K2Bi3Pb [No. 166] | vdW-DF-cx (remark: doubtful: the k-mesh, or the interpolation on it, may be too coarse) | formation energy -0.38 eV/atom
TiCo2Al [No. 123], (110)-oriented surface, 8.3 Å thin film | GGA-PBE | density of states within about 0.2 eV of the Fermi level 0.525 states/eV per atom | largest spin moment on one atom 0.000 μB
CoAg2Cu [P4mm], (110) surface, 5.8 Å film | GGA-PBEsol | calculated band gap 0.00 eV
In2NP [No. 156], (11-20)-oriented surface, 9.7 Å thin film | GGA-PBE | surface energy 0.35 J/m2
MgZnHgTe3 [No. 44], (100)-oriented surface, 6.7 Å thin film | GGA-PBEsol | mean distance to the nearest neighbour 2.685 Å | distance between the film's outermost nuclei 5.076 Å | shortest distance between two atoms 2.593 Å
SnS2 [I-42d], (110) surface, 12.2 Å film | MACE-MPA-0 (machine-learned potential) | surface energy 0.42 J/m2
Mo2SSe3 [No. 187] | PBE+D3(BJ) | lattice constant a 3.243 Å | lattice constant c 25.13 Å
FeSi-type RuSi [P213], (001) surface, 9.4 Å film | SCAN (remark: doubtful: it includes the strain energy of another functional's geometry) | surface energy 2.36 J/m2
WNi4 [No. 87] | GGA-PBEsol | formation energy -0.13 eV/atom
HfC [No. 186], neutral hafnium vacancy (site 2 of 2), C-rich limit, 32-atom supercell | GGA-PBE | formation energy 7.49 eV
GaAl3O6 [No. 148] | GGA-PBEsol | lattice constant a 4.848 Å | lattice constant c 13.91 Å | density 4.342 g/cm³ | mean distance to the nearest neighbour 1.866 Å | shortest distance between two atoms 1.842 Å
HfTiZr2O8 [No. 111], neutral oxygen vacancy (4-fold site), 24-site supercell, all Δμ = 0 relative to the elemental phases | SevenNet-0 (machine-learned potential) | formation energy 5.75 eV
GeSi3O8 [No. 10], silicon-site bismuth (site 2 of 2), 1-in-12 replacement | PET-OMat-S (machine-learned potential) | substitution energy 8.28 eV
VCo2Al [No. 225], (110)-oriented surface, 6.0 Å thin film | PET-OMat-S (machine-learned potential) | surface energy 2.21 J/m2
cubic perovskite BaSnO3, tin-site indium, 1-in-8 replacement | LAK (remark: doubtful: it includes the strain energy of another functional's geometry) | substitution energy 1.92 eV
Al5As4Sb [No. 119] | MACE-MPA-0 (machine-learned potential) | lowest optical phonon at the zone centre (negative if imaginary) 62.96 cm⁻¹